Calculated properties

r2SCAN run on Ag10AlCd [C2/m] finished: volume = 17.3 A^3/atom
r2SCAN+rVV10 run on In2Ga6AsSb7 [Cm], neutral Ga vacancy (site 4 of 6), 48-atom cell, from the pure elements (remark: doubtful) finished: defect formation enthalpy ΔH_f = 1.76 eV
r2SCAN run on V3CoGaSe8 [R3m], neutral V vacancy, 26-atom cell, from the pure elements (remark: doubtful) finished: defect formation enthalpy ΔH_f = 4.16 eV
PBEsol run on W2TaTi2N5 [P3m1, #156], neutral antisite W on the Ti sublattice (site 1 of 2), 40-atom host supercell finished: N(E) within ~0.4 eV of E_F = 0.403 states/eV per atom
SOGGA run on ZnTi3C2 [P6_3/mmc, #194], neutral vacancy on the C sublattice, supercell size: 48 atoms, reference: pure elements (remark: doubtful: it includes the strain energy of another functional's geometry) finished: defect formation enthalpy ΔH_f = 2.38 eV
HSE06 run on Pt3RhLa2Si4 [P-4m2, #115] (remark: doubtful: the average over energy may be far from the value at the Fermi level itself, and can even change the other way) finished: N(E) within ~0.4 eV of E_F = 0.382 states/eV per atom
r2SCAN+D3(BJ) run on ordered In0.25Al0.75N [Pm, #6], neutral vacancy on the N sublattice (site 4 of 8), supercell size: 32 atoms, reference: pure elements (remark: doubtful: it includes the strain energy of another functional's geometry) finished: defect formation enthalpy ΔH_f = 3.87 eV
HSE06 run on Zn7BeTe8 [Amm2, #38] finished: formation enthalpy = -0.60 eV per atom
r2SCAN+SOC run on SrLa2 [P-3m1], (10-10) surface, 16.4 Å film finished: work function = 2.67 eV
LDA run on TiCeGe(100) [P4/nmm, #129], 10.0 Å slab (remark: doubtful: it includes the strain energy of another functional's geometry) finished: surface formation energy = 1.70 J/m^2
HSE06 run on La2Ni2GeSi [P-6m2], Pt substituting for Ni (next to 3 Ge), 1 in 8 finished: N(E) within ~0.4 eV of E_F = 0.621 states/eV per atom
PET-OMat-S (machine-learned potential) run on Mn7AsP3 [P-6m2, #187] finished: C44 = 85.22 GPa, maximum zone-centre vibrational frequency of the computational cell = 442.5 cm⁻¹, ΔH_mix relative to Mn7P4 (P-6m2) and Mn7As4 (P-6m2) = 48.31 meV atom⁻¹, Voigt-Reuss-Hill Poisson ratio ν_VRH = 0.277, v_L (polycrystal) = 5.972 km s⁻¹, polycrystalline shear wave velocity = 3.319 km s⁻¹
r2SCAN run on Pt2SrBa3O9 [P-3m1, #164] finished: N(E) within ~0.4 eV of E_F = 0.639 states/eV per atom
r2SCAN+rVV10 run on CuScB [Cmcm, #63], neutral vacancy on the Cu sublattice, supercell size: 30 atoms, reference: pure elements (remark: doubtful: it includes the strain energy of another functional's geometry) finished: defect formation enthalpy ΔH_f = 1.27 eV
PBEsol run on Ni2Co3Fe2(11-20) [R3m, #160], 6.2 Å slab finished: N(E) within ~0.2 eV of E_F = 1.138 states/eV per atom, spin polarisation near the Fermi level = -74.56 %, maximum site-projected spin moment = 2.973 μB
MS-B86bl run on USiSe(100) [I4/mmm, #139], 7.7 Å slab finished: net spin moment = 0.64 μB/atom
r2SCAN run on Z phase (CrNbN), neutral vacancy on the N sublattice, supercell size: 24 atoms, reference: pure elements finished: defect formation enthalpy ΔH_f = 2.93 eV
PBEsol run on ScCaB4 [P6/mmm, #191] finished: N(E) within ~0.2 eV of E_F = 0.223 states/eV per atom, Voigt–Reuss–Hill shear modulus = 152.2 GPa, modulus of elasticity (Hill average) = 346.3 GPa, C11 = 408.8 GPa, C12 = 44.33 GPa, C13 = 51.16 GPa
PBEsol run on Ga2Cu4Au5 [C2/m, #12] finished: Debye characteristic temperature from elastic data = 192.1 K
LDA run on WOCl4 [I4, #79], substitutional Ta on the W site, 1 out of 5 (remark: doubtful: the moment doesn't fit the electron count, so bands are partly filled on this k-mesh) finished: computed largest eigenvalue gap in the neighborhood of the Fermi level = 1.759 eV, computed ε(lowest unoccupied) − ε(highest occupied) = 0.000 eV
GAM run on ThSiSe [I4/mmm, #139], substitutional Ni on the Si site, 1 out of 10 (remark: doubtful: it includes the strain energy of another functional's geometry) finished: substitution energy = 0.83 eV
MACE-MPA-0 (machine-learned potential) run on CaSr2P2O8 [R-3m, #166] finished: bulk elastic modulus = 90 GPa
r2SCAN run on Ag3AsS4 [Pmn2_1, #31], substitutional Ru on the Ag site (site 2 of 2), 1 out of 12 finished: lattice constant a = 7.868 Å, b = 6.942 Å, c lattice constant = 6.680 Å, avg. dopant–NN distance (4 neighbors) = 2.182 Å, relative change in volume per atom = 0.833 %
PET-OMat-S (machine-learned potential) run on Nb4Ni3PtSi8 [I-42m] finished: bulk elastic modulus = 163 GPa